{"compound": "Tl4MnFe3O8", "space_group": "C2/m", "method": "PBE+U", "largest single-site spin moment (m_max) [Bohr magnetons]": 4.270}